## ilmenite-type SnTiO3 (No. 148)
r2SCAN+rVV10 shifted to the HSE06 gap results
ordinary refractive index at 589 nm: 2.58
refractive index at 589 nm for light polarized along c: 2.39

## ordered Cs0.5Rb0.5BeAs (No. 8)
r2SCAN+rVV10 shifted to the HSE06 gap results
refractive index (589 nm, 30° from c): 2.27
index of refraction at 589 nm along a principal axis tilted 46° from a: 2.78
refractive index for 589 nm light polarised parallel to the b-axis: 2.99

## Tl3KCl4 (No. 65)
r2SCAN+rVV10 shifted to the HSE06 gap results
index of refraction along a at a wavelength of 589 nm: 2.04
refractive index for 589 nm light polarised parallel to the b-axis: 2.04
refractive index at 589 nm for light polarized along c: 2.03

## TiGe2O6 (No. 15)
r2SCAN shifted to the HSE06 gap results
refractive index at 589 nm for light polarized along c: 1.85
refractive index for 589 nm light polarised parallel to the b-axis: 1.89
refractive index n at 589 nm for polarisation normal to (100): 1.96

## WTbB4 (No. 55)
r2SCAN shifted to the HSE06 gap results
index of refraction along a at a wavelength of 589 nm: 3.56
refractive index for 589 nm light polarised parallel to the b-axis: 4.07
refractive index at 589 nm for light polarized along c: 3.72

## dicalcium ferrite (No. 46)
r2SCAN+U shifted to the HSE06 gap results
index of refraction along a at a wavelength of 589 nm: 2.13
refractive index for 589 nm light polarised parallel to the b-axis: 2.10
refractive index at 589 nm for light polarized along c: 2.08

## CsAgSnCl6 (P312)
r2SCAN+rVV10 shifted to the HSE06 gap results
ordinary refractive index at 589 nm: 1.72
refractive index at 589 nm for light polarized along c: 1.70

## MoKO3F (No. 11)
r2SCAN shifted to the HSE06 gap results
refractive index (589 nm, 5° from c): 1.83
refractive index for 589 nm light polarised parallel to the b-axis: 1.88
refractive index (589 nm, nearly ⊥ bc plane): 1.99

## FeMnBi2O6 (No. 1)
r2SCAN+U shifted to the HSE06 gap results
refractive index at 589 nm for light polarized at 64° to b: 2.46
refractive index at 589 nm for light polarized at 26° to b: 2.57
index of refraction at 589 nm along a principal axis tilted 10° from a: 2.62

## VLi2KO4 (No. 121)
r2SCAN shifted to the HSE06 gap results
ordinary refractive index at 589 nm: 1.84
refractive index at 589 nm for light polarized along c: 1.88

## Sn2FeO2Cl2 (No. 12)
r2SCAN+U+rVV10 shifted to the HSE06 gap results
refractive index n for 589 nm light polarised almost normal to the a–b plane: 2.23
refractive index for 589 nm light polarised parallel to the b-axis: 2.35
index of refraction at 589 nm along a principal axis tilted 6° from a: 2.47

## KUO2(NO3)3 (C2/c)
r2SCAN shifted to the HSE06 gap results
index of refraction at 589 nm along a principal axis tilted 30° from a: 1.57
refractive index for 589 nm light polarised parallel to the b-axis: 1.75
refractive index (589 nm, 55° from c): 1.75

## Sr2Al2GeO7 (P21)
r2SCAN shifted to the HSE06 gap results
refractive index for 589 nm light polarised parallel to the b-axis: 1.68
refractive index at 589 nm for light polarized along c: 1.69
index of refraction along a at a wavelength of 589 nm: 1.71

## Na2Hg2OsO6 (C2/m)
r2SCAN shifted to the HSE06 gap results
refractive index for 589 nm light polarised parallel to the b-axis: 2.10
refractive index (589 nm, nearly ⊥ bc plane): 2.24
refractive index (589 nm, 9° from c): 2.74

## Mg10TiSnO20B4 (No. 12)
r2SCAN shifted to the HSE06 gap results
refractive index (589 nm, 24° from c): 1.73
refractive index for 589 nm light polarised parallel to the b-axis: 1.76
index of refraction at 589 nm along a principal axis tilted 13° from a: 1.78

## ZrLa2O5 (No. 62)
r2SCAN shifted to the HSE06 gap results
index of refraction along a at a wavelength of 589 nm: 2.04
refractive index for 589 nm light polarised parallel to the b-axis: 2.05
refractive index at 589 nm for light polarized along c: 2.03

## TaPaCdO6 (No. 163)
r2SCAN shifted to the HSE06 gap results
ordinary refractive index at 589 nm: 2.20
refractive index at 589 nm for light polarized along c: 1.97

## SnAuYTe3 (No. 11)
r2SCAN+rVV10 shifted to the HSE06 gap results
index of refraction at 589 nm along a principal axis tilted 32° from a: 4.60
refractive index (589 nm, 17° from c): 5.40
refractive index for 589 nm light polarised parallel to the b-axis: 5.69

## LaMnInTe3 (Cmcm)
r2SCAN+rVV10 shifted to the HSE06 gap results
index of refraction along a at a wavelength of 589 nm: 4.01
refractive index for 589 nm light polarised parallel to the b-axis: 3.63
refractive index at 589 nm for light polarized along c: 3.79

## KZn4B3O9 (No. 13)
r2SCAN shifted to the HSE06 gap results
refractive index (589 nm, 40° from c): 1.60
refractive index for 589 nm light polarised parallel to the b-axis: 1.66
index of refraction at 589 nm along a principal axis tilted 43° from a: 1.67

## C9H16O4 (No. 2)
r2SCAN+rVV10 shifted to the HSE06 gap results
index of refraction at 589 nm along a principal axis tilted 47° from a: 1.55
refractive index at 589 nm for light polarized at 47° to b: 1.61
refractive index (589 nm, 37° from c): 1.64

## monoclinic potassium gadolinium tungstate
r2SCAN shifted to the HSE06 gap results
refractive index (589 nm, 61° from c): 2.08
index of refraction at 589 nm along a principal axis tilted 20° from a: 2.12
refractive index for 589 nm light polarised parallel to the b-axis: 2.12
expt.: refractive index = 2.02 (at 800 nm)

## potassium tetrachloroaurate (No. 14)
r2SCAN+rVV10 shifted to the HSE06 gap results
index of refraction at 589 nm along a principal axis tilted 9° from a: 1.86
refractive index for 589 nm light polarised parallel to the b-axis: 2.07
refractive index n for 589 nm light polarised almost normal to the a–b plane: 2.20

## Ti2AlCa3Si3O14F (No. 2)
r2SCAN shifted to the HSE06 gap results
refractive index (589 nm, 44° from c): 1.84
index of refraction at 589 nm along a principal axis tilted 44° from a: 1.85
refractive index for 589 nm light polarised parallel to the b-axis: 1.96